First-principles data

| Formula | System | Method | Remark | Result |
|---|---|---|---|---|
| clean (110) surface of molybdenum | reaction Mo(MeCp)(CO)2(NO) → O* + C8H7MoNO2* (Mo(MeCp)(CO)2(NO) = dicarbonyl(methylcyclopentadienyl)(nitrosyl)molybdenum), in-plane cell area 1.12 nm² | optB88-vdW//r2SCAN+rVV10 | not checked against measurements | reaction energy (from the separated reactants to the adsorbed products, with the surface annealed) -9.71 eV |
| atomic H adsorbed on AlN(0001), with three F for every four top Al atoms | surface coverage 1.00 /nm² | rev-vdW-DF2//r2SCAN+rVV10 | not checked against measurements; the slab has an unscreened polarization field; a bond of the surface opens | adsorption energy (negative if bound) -0.94 eV; adsorption energy (against half a free H2 molecule) 1.49 eV |